DFT results

When an O atom (bonded to 3 Ga; 2.73 Å from the defect) at an O vacancy (charge +2; the missing O was bonded to 3 Ga; nearest metals Ga at 1.8 Å, Ga at 1.9 Å, Ga at 2.6 Å, Ga at 3.2 Å and Ga at 3.3 Å) in amorphous Ga-Zn oxide (Ga:Zn = 5:1) is calculated with DFT-r2SCAN (remark: such values missed their lab check; a learned potential made the glass; includes a lasting rearrangement of the glass), the quadrupole coupling C_Q of ¹⁷O is 5.49 MHz and the field-gradient asymmetry η is 0.33.

When Be on Ga's site next to O on As's site in zinc-blende GaAs (F-43m) (charge 0, C3v symmetry, local vibrational mode: the 3rd highest of 3, shared by the defect's O and Be) is calculated with DFT-r2SCAN, the isotope shift of the harmonic wavenumber (¹⁸O in place of ¹⁶O at the defect's O) is -2.3 cm-1.

We ran DFT (LDA) on cubic zinc-blende AlN with 12.5% of the cations substituted by Be and 12.5% by Ge (stress-free, Al36Be6Ge6N48 SQS supercell, one configuration) (remark: the same calculation in HSE06 missed its lab check) and found that its computed band gap (counting any defect levels) is 2.68 eV.

We ran DFT-HSE06 on a lutetium–yttrium defect pair (Lu_Hf–Y_Hf) in m-hafnium oxide (charge -1, spin 1/2, about C1 symmetry, nucleus: O with 1 Hf at 2.10 Å, 1 Lu at 2.24 Å and 1 Y at 2.34 Å, with the most spin) (remark: this charge is never the stable one) and found that its principal ¹⁷O hyperfine value (smallest in size) is 80.1 MHz, its principal ¹⁷O hyperfine value (middle in size) is 80.2 MHz, its principal ¹⁷O hyperfine value (largest in size) is -287 MHz and its core-polarization part of the isotropic ¹⁷O hyperfine coupling is 103 MHz.

When vacancy-mediated migration of tungsten in RuSi (ruthenium monosilicide) (No. 221) (substituting for Ru, as a complex with a vacant Ru site) is calculated with DFT-r2SCAN (remark: not checked against measurements; may not be converged with the cell's size), the solute-vacancy binding energy (positive if they attract) is -0.17 eV.

We ran r²SCAN-D4//ωB97X-D3(BJ) on the reactant complex of the gas-phase ligand exchange Nb((CH3)3CN)(N(CH3)2)3 + AlH(CH3)2 → NbH((CH3)3CN)(N(CH3)2)2 + Al(N(CH3)2)(CH3)2 (singlet state) (remark: not checked against measurements) and found that its enthalpy at 298 K relative to the separated reactants is -151.5 kJ/mol.

When an O atom (of a hydroxyl; neighbours In at 2.20 Å (which has 5 O), Zn at 2.26 Å (5 O), In at 2.40 Å (6 O); H at 1.005 Å; 1.0 Å from the defect) at interstitial H (charge +1; as a hydroxyl; nearest metals In at 2.5 Å, In at 2.6 Å, Ga at 2.6 Å, Zn at 2.7 Å and In at 2.7 Å) in amorphous InGaZnO_x (In/Ga/Zn molar ratio 2/1/3) is calculated with HSE06 ΔSCF on r²SCAN geometries (remark: a learned potential made the glass; without the cell's charged background, about 0.2 eV higher per unit of positive charge), the core-level O 1s binding-energy shift (relative to its element's mean in the defect-free film) is 1.31 eV.

When TS3 (Si(OSiH3)F2-OSiH3 + H3PO4, Si–O cleavage path, SiO2 cluster model, aq.) (4 further explicit waters, etchant at 1 mol/L, associative path; at this point: Si-O breaks) is calculated with ωB97M-V/SMD//B3LYP-D4, the Si-O Wiberg bond order (bond to the leaving group) is 0.19, the intrinsic atomic orbital charge on the central Si is 2.02 e and the intrinsic atomic orbital charge on the leaving O is -0.87 e.

We ran r²SCAN molecular dynamics on the recoil ejection of SiO2(OH)2 from the surface of Si0.5Ge0.5(100)-(2×1) with one H on each dimer atom, then O added at 13.1 per nm² (kick along the outward normal to the group SiO2(OH)2 as a whole with ligands that it shared with its neighbours, which has 1 O-Ge and 1 O-Si bonds to the surface and whose Si lies 1.80 Å below the highest atom, 1.22 nm² cell at 0 K, one trajectory after a recoil of 12.43 eV) (remark: may be off, as the trajectory didn't conserve energy well) and found that its angle of its flight from the normal (as the SiO(OH)2 comes clear) is 33 degrees, its kinetic energy of its lateral motion (as the SiO(OH)2 comes clear) is 0.11 eV, its kinetic energy of its rotation and vibration (as the SiO(OH)2 comes clear) is 1.13 eV, its kinetic energy of the slab (as the SiO(OH)2 comes clear) is 3.01 eV and its largest displacement in the slab (as the SiO(OH)2 comes clear) is 2.18 Å.

We ran DFT-r2SCAN on a Ga atom (bonded to 4 O; 3.96 Å from the defect) at an O vacancy (charge +2; the missing O was bonded to 3 Ga; nearest metals Ga at 1.9 Å, Ga at 2.1 Å, Ga at 2.4 Å, Ga at 3.1 Å and In at 3.3 Å) in amorphous oxide of In and Ga in the atomic ratio 1:2 (remark: such values missed their lab check; a learned potential made the glass) and found that its quadrupole coupling C_Q of ⁷¹Ga is -15.4 MHz and its field-gradient asymmetry η is 0.45.

We ran r²SCAN+rVV10 on a short-circuited RuO2(100)/Hf0.5Zr0.5O2(001)/RuO2(100) capacitor with a polar Pca2_1 film and O-terminated electrodes (8 cation planes thick, ordered alloy, rutile RuO2 strained to fit the film, abrupt single-domain model, polarization counted from cubic fluorite, with 1/2 O removed and 1/2 N added for each outermost cation at its top interface, at the top electrode) (remark: this method missed its lab check; an electrode reconstructed; sensitive to spin; includes any change in the interface's bonding) and found that its change in the electron barrier on polarization switching (pointing away from the electrode minus toward it) is 1.01 eV and its effective screening length is 0.133 Å.

When a three-N-backbonded Ga dangling bond plus OH near the interface between Si3N4 and the polar faces of GaN (interface 1 (Si3N4 on Ga-polar GaN(0001)), 0.6 Å into the GaN) is calculated with HISS (remark: one site in one model; the site was built around H, so may be tight; a lower structure may be missing; the passivant also bonds to other atoms; its depth differs with its charge; not checked against measurements), the binding energy (positive if bound) relative to a free OH radical (charge 0 before and after) is 5.51 eV, the binding energy (positive if bound) relative to a free OH radical (Fermi level at the VBM of GaN) is 2.39 eV and the binding energy (positive if bound) relative to a free OH radical (Fermi level at mid-gap of GaN) is 4.42 eV.

When interstitial sodium in wurtzite gallium nitride (net charge +1 per defect, number density 1 x 10^20/cm^3, scattering by free charge carriers excluded) is calculated with PBEsol (partly with r²SCAN force constants) + T-matrix and Boltzmann transport (remark: the same calculation in r2SCAN missed its lab check on dopants that give free carriers; the defect's scattering is probably a little low), the mean phonon-defect scattering rate (1 THz) is 0.040 ns⁻¹, the mean phonon-defect scattering rate (1.5 THz) is 0.22 ns⁻¹, the mean phonon-defect scattering rate (2 THz) is 0.72 ns⁻¹, the mean phonon-defect scattering rate (3 THz) is 4.9 ns⁻¹, the mean phonon-defect scattering rate (4 THz) is 57 ns⁻¹ and the mean phonon-defect scattering rate (6 THz) is 91 ns⁻¹.

We ran BEEF-vdW on rev-vdW-DF2 geometries on an ordered monolayer of the amine C6H7N (R-NH2 → RNH2*, R = phenyl) on bare rutile GeO2(110) (3.74 molecules per nm², 2 per cell) (remark: this kind of calculation missed its lab check; sensitive to the slab's thickness; such changes were mostly too negative; not every molecule is bonded to the surface) and found that its change in work function on coating (the step in the vacuum level, with no band bending) is -2.84 eV.

When a sulfur–oxygen defect pair (S_O–O_i) in quartz (silica) (No. 154) (charge +1, spin 1/2, about C1 symmetry, nucleus: S with 1 O at 1.57 Å and 1 Si at 2.17 Å, part of the defect and with the most spin) is calculated with DD-PBE0 on HSE06 geometries (remark: the sign means little, as η is near 1), the quadrupole coupling eQVzz/h of ³³S is 40.1 MHz.

When the gas-phase dissociative ionization e⁻ + Ni(OH)(dmamp) → Ni(OH) + dmamp⁺ (rearranged) + 2 e⁻ (dmamp: 1-dimethylamino-2-methyl-2-propoxo) is calculated with ωB97M-V//ωB97X-D3(BJ) (remark: not checked against measurements), the thermochemical threshold energy at 0 K is 9.09 eV.